Computed values

formula & symmetry & method & result & observed \\
\hline
Ir2BeSi & Fm-3m & DFT (r2SCAN) & crystal density 14.80 g/cm^3; energy above the convex hull of competing phases 63 meV per atom; crystal binding energy relative to isolated atoms 6.36 eV per atom; D(E_F) 0.27 per eV per atom & - \\
FeSbTe & P2₁/c & r2SCAN+rVV10 & crystal density 8.38 g/cm^3; energy above the convex hull of competing phases 77 meV per atom; crystal binding energy relative to isolated atoms 3.39 eV per atom & density = 7.97 g/cm³ (arsenopyrite type, 298 K, X-ray density) \\
MgAg₂In & Fm-3m & DFT (r2SCAN) & crystal density 7.87 g/cm^3; energy above the convex hull of competing phases -9 meV per atom; crystal binding energy relative to isolated atoms 2.62 eV per atom; D(E_F) 0.20 per eV per atom & - \\
RuTe2 & Pa-3 & r2SCAN+rVV10 & crystal density 8.96 g/cm^3; energy above the convex hull of competing phases -411 meV per atom; crystal binding energy relative to isolated atoms 4.31 eV per atom & density = 9.066 g/cm³ (pyrite) \\
yttrium nickelate & Pnma & DFT (r2SCAN) & crystal density 6.18 g/cm^3; energy above the convex hull of competing phases -52 meV per atom & - \\
La9Ni5O19 & Fmm2 & DFT (r2SCAN) & crystal density 6.56 g/cm^3; energy above the convex hull of competing phases 56 meV per atom; crystal binding energy relative to isolated atoms 6.25 eV per atom & - \\
Sc6CuAl3 & C2/m & DFT (r2SCAN) & crystal density 3.34 g/cm^3; energy above the convex hull of competing phases 56 meV per atom; crystal binding energy relative to isolated atoms 4.21 eV per atom; D(E_F) 0.81 per eV per atom & - \\
Mg3Sn2O7 & Cmc21 & DFT (r2SCAN) & crystal density 5.30 g/cm^3; energy above the convex hull of competing phases 70 meV per atom; crystal binding energy relative to isolated atoms 4.99 eV per atom & - \\
MgPd14In & P4/mmm & DFT (r2SCAN) & crystal density 11.08 g/cm^3; energy above the convex hull of competing phases 11 meV per atom; crystal binding energy relative to isolated atoms 4.09 eV per atom; D(E_F) 1.16 per eV per atom & - \\
W5MnB18 & P3m1 & DFT (LDA) & crystal density 9.29 g/cm^3; energy above the convex hull of competing phases 65 meV per atom; D(E_F) 0.20 per eV per atom & - \\
Ba₃Al₂Si₂ & Immm & DFT (r2SCAN) & crystal density 3.92 g/cm^3; energy above the convex hull of competing phases -20 meV per atom; crystal binding energy relative to isolated atoms 3.69 eV per atom; D(E_F) 0.40 per eV per atom & - \\
Ag₅Sb & Cmmm & r2SCAN+rVV10 & crystal density 10.02 g/cm^3; energy above the convex hull of competing phases 33 meV per atom; crystal binding energy relative to isolated atoms 3.07 eV per atom; D(E_F) 0.27 per eV per atom & - \\
DyWB₄ & Pbam & hybrid DFT (HSE06) & crystal density 10.28 g/cm^3; energy above the convex hull of competing phases -57 meV per atom & - \\
Y8Ge3Te4Se & R-3m & r2SCAN+rVV10 & crystal density 5.82 g/cm^3; energy above the convex hull of competing phases -8 meV per atom; crystal binding energy relative to isolated atoms 5.30 eV per atom; D(E_F) 0.26 per eV per atom & - \\
Pr2SiN3 & Cmce & DFT (r2SCAN) & crystal density 6.68 g/cm^3; energy above the convex hull of competing phases 29 meV per atom; D(E_F) 0.26 per eV per atom & - \\
TiRhCu₂ & P4mm & r2SCAN+rVV10 & crystal density 8.75 g/cm^3; energy above the convex hull of competing phases 99 meV per atom; crystal binding energy relative to isolated atoms 5.06 eV per atom; D(E_F) 0.42 per eV per atom & - \\
Fe₅Ni₃ & P4/mmm & DFT (r2SCAN) & crystal density 8.31 g/cm^3; energy above the convex hull of competing phases 21 meV per atom; crystal binding energy relative to isolated atoms 4.72 eV per atom; D(E_F) 0.65 per eV per atom & - \\
Ba₇PdTa₁₆O₄₈ & P31m & B3LYP & crystal density 6.81 g/cm^3; energy above the convex hull of competing phases 34 meV per atom & - \\
C15 NdIr₂ & - & DFT (r2SCAN) & crystal density 15.70 g/cm^3; energy above the convex hull of competing phases -124 meV per atom; D(E_F) 0.40 per eV per atom & - \\
NiPdSi2 & Pmc21 & DFT (r2SCAN) & crystal density 6.90 g/cm^3; energy above the convex hull of competing phases 29 meV per atom; crystal binding energy relative to isolated atoms 5.00 eV per atom; D(E_F) 0.25 per eV per atom & - \\
LiLa₂Ni₄Ge₃ & P-4m2 & DFT (r2SCAN) & crystal density 7.23 g/cm^3; energy above the convex hull of competing phases 5 meV per atom; crystal binding energy relative to isolated atoms 4.56 eV per atom; D(E_F) 0.71 per eV per atom & - \\
Cu2SiTe3 & Imm2 & r2SCAN+rVV10 & crystal density 5.81 g/cm^3; energy above the convex hull of competing phases 24 meV per atom; crystal binding energy relative to isolated atoms 3.52 eV per atom; D(E_F) 0.12 per eV per atom & Cu2SiTe3 (cubic): density = 5.47 g/cm³ (possibly tetragonal) \\
TmCu4Be & R3m & DFT (r2SCAN) & crystal density 9.09 g/cm^3; energy above the convex hull of competing phases 15 meV per atom; D(E_F) 0.39 per eV per atom & - \\
boron nitride & P-6m2 & r2SCAN+rVV10 & crystal density 2.34 g/cm^3; crystal binding energy relative to isolated atoms 6.96 eV per atom & BN (phase not stated): density = 2.25 g/cm³ (ceramic, 0 to 5% porosity), cohesive energy = 6.68 eV per atom (heats of formation) \\
L12 scandium trialuminide & Pm-3m & DFT (LDA) & crystal density 3.19 g/cm^3; energy above the convex hull of competing phases -112 meV per atom; D(E_F) 0.31 per eV per atom & density = 3.032 g/cm³ (X-ray density) \\
Zn₂SiSe₄ & I-42m & r2SCAN+rVV10 & crystal density 4.79 g/cm^3; energy above the convex hull of competing phases 5 meV per atom; crystal binding energy relative to isolated atoms 3.39 eV per atom & - \\
Ag₂H₃C₆O₄SCl & P2₁/c & r2SCAN+rVV10 & crystal density 3.43 g/cm^3; energy above the convex hull of competing phases 324 meV per atom; crystal binding energy relative to isolated atoms 4.79 eV per atom & - \\
ZrTi₂N & Cmmm & DFT (r2SCAN) & crystal density 5.49 g/cm^3; energy above the convex hull of competing phases -14 meV per atom; D(E_F) 0.37 per eV per atom & - \\
Ba₃Ho₂O₆ & I4/mmm & DFT (r2SCAN) & crystal density 6.84 g/cm^3; energy above the convex hull of competing phases 43 meV per atom & - \\
AcTiGe₃ & P6₃/mmc & DFT (r2SCAN) & crystal density 7.62 g/cm^3; energy above the convex hull of competing phases -38 meV per atom; crystal binding energy relative to isolated atoms 4.70 eV per atom; D(E_F) 0.26 per eV per atom & - \\
BaInBi & P3m1 & r2SCAN+rVV10 & crystal density 6.87 g/cm^3; energy above the convex hull of competing phases 48 meV per atom; crystal binding energy relative to isolated atoms 3.24 eV per atom & - \\
ordered Mg₀.₂Zn₀.₈S & P3m1 & r2SCAN+rVV10 & crystal density 3.71 g/cm^3; energy above the convex hull of competing phases 24 meV per atom; crystal binding energy relative to isolated atoms 3.49 eV per atom & - \\